DFT results

Calculations on TiZrGe (P4/nmm) with r²SCAN yield a maximum local moment m_max of 0.76 μB, a saturation magnetic polarisation Js of 0.19 T, a magnitude of the spin polarization at the Fermi level of 12 % and an energy of the lowest non-ferromagnetic order relative to the ferromagnetic state of 1 meV per magnetic atom.